RPBE on r²SCAN geometries predicts that Ti migration by the vacancy mechanism in Ta2C (space group P-3m1) (on Ta's site, paired with a vacancy of Ta) (remark: not checked against measurements) has a vacancy–solute binding energy, positive for attraction of 0.13 eV.

PBEsol on r²SCAN geometries predicts that vacancy-mediated Ag diffusion in Ni2Al3 (space group P-3m1) (substituting for Ni, as a complex with a vacant Ni site) (remark: not checked against measurements) has a vacancy–solute binding energy, positive for attraction of 0.12 eV.

r²SCAN predicts that vacancy-mediated Cd diffusion in Mo2C (dimolybdenum carbide) (space group Pbcn) (substituting for Mo, with an Mo vacancy partner, cell setting a < c < b) (remark: not checked against measurements) has a vacancy–solute binding energy, positive for attraction of 0.63 eV.

optB86b-vdW on r²SCAN geometries predicts that vacancy-mediated Rh diffusion in V2AlC (vanadium aluminum carbide) (space group P63/mmc) (substituting for Al, as a complex with a vacant Al site) (remark: not checked against measurements) has a vacancy–solute binding energy, positive for attraction of -0.08 eV.

r²SCAN predicts that K migration by the vacancy mechanism in AuAl2 (space group Fm-3m) (on Al's site, paired with a vacancy of Al) (remark: not checked against measurements; may not be converged with the cell's size) has a vacancy–solute binding energy, positive for attraction of 1.39 eV.

optB86b-vdW on r²SCAN geometries gives vacancy-mediated Rh diffusion in IrSi (iridium monosilicide) (space group Pnma) (Ir-site species + V_Ir pair, cell setting with b < a < c) (remark: not checked against measurements) a vacancy–solute binding energy, positive for attraction of 0.00 eV.

r²SCAN gives vacancy-mediated Ag diffusion in ZrB2 (zirconium diboride) (space group P6/mmm) (substituting for Zr, as a complex with a vacant Zr site) (remark: not checked against measurements; may not be converged with the cell's size) a vacancy–solute binding energy, positive for attraction of 0.02 eV.

optB86b-vdW on r²SCAN geometries gives vacancy-mediated W diffusion in IrAl (space group Pm-3m) (substituting for Al, as a complex with a vacant Al site) (remark: not checked against measurements; may not be converged with the cell's size) a vacancy–solute binding energy, positive for attraction of 0.40 eV.

r²SCAN gives Ir migration by the vacancy mechanism in NiSi (space group Pnma) (on Ni's site, paired with a vacancy of Ni, axes b < a < c) (remark: not checked against measurements) a vacancy–solute binding energy, positive for attraction of 0.13 eV.

RPBE on r²SCAN geometries gives vacancy-mediated Sn diffusion in MoN (molybdenum mononitride) (space group Pnma) (Mo-site substitution plus Mo vacancy, b < c < a cell convention) (remark: not checked against measurements; the perfect host can distort, which makes this less sure; a structure wasn't relaxed in its final electronic state) a vacancy–solute binding energy, positive for attraction of 1.05 eV.

PBEsol on r²SCAN geometries gives vacancy-mediated In diffusion in TaSi2 (tantalum disilicide) (space group P6222) (substituting for Si, as a complex with a vacant Si site) (remark: not checked against measurements) a vacancy–solute binding energy, positive for attraction of 0.25 eV.

r²SCAN gives vacancy-mediated Sb diffusion in Nb2N (diniobium nitride) (space group P-31m) (substituting for Nb, as a complex with a vacant Nb site) (remark: not checked against measurements; the host rearranges differently round the pair and the lone vacancy) a vacancy–solute binding energy, positive for attraction of 1.49 eV.

RPBE on r²SCAN geometries predicts that vacancy-mediated Be diffusion in Mo3Al (space group Pm-3n) (starting from Be_Mo + V_Mo, lowest-energy pair with Be moved to the Al site) (remark: not checked against measurements; the host rearranges differently round the pair and the lone vacancy) has a vacancy–solute binding energy, positive for attraction of 0.66 eV.

PBEsol on r²SCAN geometries gives vacancy-mediated W diffusion in RuSi (ruthenium monosilicide) (space group Pm-3m) (substituting for Ru, as a complex with a vacant Ru site) (remark: not checked against measurements; may not be converged with the cell's size) a vacancy–solute binding energy, positive for attraction of -0.15 eV.

r²SCAN predicts that vacancy-mediated Mn diffusion in NbN (niobium mononitride) (space group P-6m2) (substituting for N, as a complex with a vacant N site) (remark: not checked against measurements) has a vacancy–solute binding energy, positive for attraction of 0.51 eV.

PBEsol on r²SCAN geometries gives Au migration by the vacancy mechanism in TaN (space group P-6m2) (on N's site, paired with a vacancy of N) (remark: not checked against measurements; may not be converged with the cell's size; the host rearranges differently round the pair and the lone vacancy) a vacancy–solute binding energy, positive for attraction of 1.11 eV.